{"compound": "initially clean Cu(111) surface with N at a coverage of 6.1 × 10¹⁴ cm⁻²", "system": "recoil ejection of CuN from the surface, kick along the outward normal to the group CuN as a whole with ligands that it shared with its neighbours, which has 5 Cu-Cu, 1 Cu-N and 3 N-Cu bonds to the surface and whose Cu is outermost, 0.66 nm² cell at 0 K", "method": "r²SCAN molecular dynamics", "remark": "not checked against measurements", "residual outward E_k of escaped Cu (est., E_recoil = 8.445 eV) [eV]": 0.27, "residual outward E_k of escaped Cu (est., E_recoil = 9.214 eV) [eV]": 0.83, "residual outward E_k of escaped Cu (est., E_recoil = 10.59 eV) [eV]": 2.00}